r2SCAN on HSE06 geometries predicts that fluorine at the oxygen position paired with zirconium at the hafnium position in ferroelectric orthorhombic HfO2 (charge 0, spin 1/2, on the O site with 3 Hf at a mean 2.10 Å, about C1 symmetry, nucleus: Hf with 7 O at 2.06 to 2.25 Å, 3.22 Å from the atom with the most spin) (remark: hardly checked against measurements for such a metal; the electron may be partly the host's own; the isotropic part lacks core polarization) has an isotropic ¹⁷⁷Hf hyperfine coupling a of -16.1 MHz and an axial ¹⁷⁷Hf hyperfine coupling b (A∥ = a + 2b) of 3.35 MHz.